La5YAs6 (C2/m), neutral As vacancy (site 1 of 2), 36-atom cell
functional: GGA-PBEsol
density of states within about 0.4 eV of the Fermi level: 0.275 states/eV per atom

Au6In (P4/mmm), Cd substituting for In, 1 in 4
functional: HSE
remark: doubtful: it includes the strain energy of another functional's geometry
substitution energy: -0.08 eV

ordered W0.25Mo0.75S0.75Te1.25 (Pm, No. 6), neutral v_{S} center (site 2 of 3), supercell size: 24 atoms, reference: pure elements
functional: SCAN+rVV10
remark: doubtful: it includes the strain energy of another functional's geometry
formation energy: 3.52 eV

1T-titanium diselenide (P-3m1, No. 164), Mn_{Ti} center, site fraction 1/9
functional: mBEEF
remark: doubtful: it includes the strain energy of another functional's geometry
substitution energy: 1.98 eV

V4AuCuC2 (P-6m2), neutral V vacancy (site 2 of 2), 32-atom cell, from the pure elements
functional: r²SCAN
formation energy: 3.71 eV

Nb6InS8 (niobium indium sulfide) (P3, No. 143)
functional: GGA-PBEsol
density of states within about 0.4 eV of the Fermi level: 0.332 states/eV per atom

BaSeS (Cmcm, No. 63), atomically thin sheet, 2 monolayers
functional: HSE06+D3
ionization potential: 5.14 eV

Pt3CuAl6 (P3m1), (11-20) surface, 8.4 Å film
functional: GGA-PBEsol
work function: 4.75 eV

Hf3RhCu2Al3 (P31m), Ru substituting for Rh, 1 in 6
functional: GGA-PBEsol
substitution energy: 1.01 eV

α-MoO3 (Pnma), Fe substituting for Mo, 25% Fe
functional: PBEsol+DMFT
largest lasting moment of a d shell in the paramagnet: 1.547 μB
largest instantaneous moment of a d shell: 2.252 μB

bismuth orthosilicate (Bi4Si3O12) (I-43d, No. 220), Ti_{Bi} center, site fraction 1/8
functional: GGA-PBEsol
substitution energy: -2.43 eV

Cu2HgSnSSe3 (Cm), As substituting for Se (site 1 of 2), 1 in 12
functional: DFT-LDA
remark: doubtful: it includes the strain energy of another functional's geometry
substitution energy: 0.79 eV

B7N5P2 (R3m, No. 160), Si_{B} center (site 5 of 7), 3.57% Si-doped
functional: r²SCAN
density of states within about 0.4 eV of the Fermi level: 0.087 states/eV per atom

TiV6Mo5 intermetallic (Cmmm, No. 65)
functional: r²SCAN
density of states within about 0.4 eV of the Fermi level: 1.069 states/eV per atom

ordered Hg0.25Zn0.75Se0.25Te0.75 (Amm2, No. 38)
functional: AM05
calculated gap between filled and empty levels: 0.036 eV

Heusler TiCo2Al, Nb_{Al} center, 25% Nb-doped
functional: r²SCAN
lattice constant a: 5.897 Å
mean distance from the doped site to its 8 nearest neighbours: 2.537 Å
change in volume per atom: 5.112 %

Ge4S2SeTe (R3m)
functional: r²SCAN
volume: 23.4 Å³/atom

PbSnS2 (lead tin sulfide), (10-10)-oriented film, t_film ≈ 8 Å, surface ∥ parent {211}_cubic, outermost Pb → Hg
functional: DFT-LDA
electron affinity: 4.85 eV

Pt5Se6Te4 (P-1), As substituting for Se (site 2 of 3), 1 in 12
functional: HSE
remark: doubtful: it includes the strain energy of another functional's geometry
substitution energy: 0.07 eV

silver arsenate (Ag3AsO4) (P-43n, No. 218)
functional: DFT-LDA
density of states within about 0.4 eV of the Fermi level: 0.314 states/eV per atom

IrCo intermetallic (P-3m1, No. 164), (10-10) surface plane, 9.2 Å thick film
functional: TM
magnetic moment: 0.97 μB/atom

Ga2MnWO8 (gallium manganese tungsten oxide) (Cmmm, No. 65), (010) surface plane, 10.0 Å thick film
functional: HSE
electron affinity: 6.25 eV

CsKSiH6 (F-43m), (110) surface, 5.7 Å film
functional: HISS+SOC
electron affinity: 1.48 eV

BaSrSnBiO6 (F-43m, No. 216)
functional: HSE
density of states within about 0.4 eV of the Fermi level: 0.095 states/eV per atom

Pt2Al3 (P-3m1)
functional: PET-OMat-S (machine-learned potential)
volume: 16.3 Å³/atom

Zr3AlC2 MAX phase (P63/mmc, No. 194), Se_{C} center, site fraction 1/12
functional: TM
density of states within about 0.4 eV of the Fermi level: 0.315 states/eV per atom

BaAl2Ga2O7 (barium aluminum gallium oxide) (P63/m, No. 176)
functional: r²SCAN
electron effective mass: 0.38 m_e

NiIn2 intermetallic (Fddd, No. 70), (100) surface plane, 7.9 Å thick film
functional: HSE
work function: 4.01 eV

ScRhCoIn (F-43m), (110) surface, 11.0 Å film
functional: HSE
calculated band gap: 0.00 eV

Ir4Cu intermetallic (I4/m, No. 87), (101) surface plane, 9.6 Å thick film
functional: HSEsol
density of states within about 0.2 eV of the Fermi level: 0.566 states/eV per atom

AuSn5Sb4 (gold tin antimonide) (I4/mmm, No. 139), (100) surface plane, 4.2 Å thick film
functional: GGA-PBEsol
remark: doubtful
density of states within about 0.2 eV of the Fermi level: 0.571 states/eV per atom

Sc2NiIn2Sn4 intermetallic (Cmmm, No. 65), (100) surface plane, 8.5 Å thick film
functional: HSE
remark: doubtful: it includes the strain energy of another functional's geometry
surface energy: 0.95 J/m2